Relaxed structures from a DFT study of the aqueous oxidation of the Si-Si bond of SiH3-SiH3 (a cluster model of silicon) by HO2⁻; 1 further explicit water, multistep oxidation

They can include metastable forms and fragments. Learned potentials proposed many of the starting structures.

The reactants' complex (9 H, 3 O and 2 Si atoms, charge -1, singlet), relaxed in B3LYP-D4 in a continuum of water:
14
pbc="F F F"
Si -1.771 -0.28 -1.046
Si -0.607 1.395 0.083
O 0.612 -1.02 0.069
O 0.414 -1.573 1.41
O 2.993 -0.042 0.192
H -3.047 0.265 -1.619
H -2.193 -1.387 -0.151
H -1.021 -0.805 -2.215
H -1.405 2.666 0.116
H -0.371 1.073 1.518
H 0.665 1.758 -0.589
H 0.093 -0.805 1.917
H 3.589 -0.804 0.18
H 2.05 -0.441 0.137

The products' complex (9 H, 3 O and 2 Si atoms, charge -1, singlet), relaxed in B3LYP-D4 in a continuum of water:
14
pbc="F F F"
Si -1.192 -0.182 2.088
Si 1.106 1.216 -1.708
O 1.205 0.11 -0.543
O 0.242 0.537 1.751
O 0.091 -2.26 -0.856
H -1.04 -1.631 2.396
H -2.15 -0.061 0.955
H -1.772 0.485 3.282
H 0.41 0.703 -2.932
H 0.349 2.437 -1.285
H 2.442 1.705 -2.174
H 0.651 0.375 0.808
H -0.848 -2.085 -1.018
H 0.507 -1.35 -0.763

An intermediate (9 H, 3 O and 2 Si atoms, charge -1, singlet), relaxed in B3LYP-D4 in a continuum of water:
14
pbc="F F F"
Si -0.271 1.665 0.297
Si 1.376 0.114 -0.342
O 0.264 -1.434 0.01
O -0.1 -1.54 1.417
O -2.123 -1.411 -1.236
H -1.577 1.139 0.794
H 0.25 2.575 1.363
H -0.596 2.556 -0.858
H 2.323 1.289 -0.761
H 1.35 -0.489 -1.719
H 2.305 -0.381 0.728
H 0.708 -1.903 1.819
H -1.244 -1.406 -0.767
H -2.665 -0.775 -0.745

An intermediate (9 H, 3 O and 2 Si atoms, charge -1, singlet), relaxed in B3LYP-D4 in a continuum of water:
14
pbc="F F F"
Si -0.993 -0.437 -0.916
Si 0.836 1.032 -1.069
O -0.84 -0.654 1.002
O -1.048 0.6 1.713
O 1.596 -1.442 1.84
H -0.77 -1.923 -0.855
H -1.141 -0.417 -2.475
H -2.344 0.173 -0.683
H 1.876 0.447 -1.969
H 0.425 2.313 -1.72
H 1.544 1.408 0.19
H -2.015 0.702 1.689
H 2.172 -0.671 1.73
H 0.703 -1.134 1.524
